crystal, symmetry, system, functional, remark, "equilibrium activation energy of diffusion by Hf vacancies, from its most stable site (Hf-rich) [eV]", "equilibrium activation energy of diffusion by N vacancies, from its most stable site (Hf-rich) [eV]", "equilibrium activation energy of diffusion by Hf vacancies, from its most stable site (N-rich) [eV]", "equilibrium activation energy of diffusion by N vacancies, from its most stable site (N-rich) [eV]"
HfN, "Fm-3m, no. 225", "Bi in solid solution, chemical potentials bounded by the elemental phases or spontaneous vacancy formation, competing compounds not considered", PBEsol on r²SCAN geometries, the same calculation in r2SCAN missed its lab check, 6.41, 4.33, 4.51, 10.02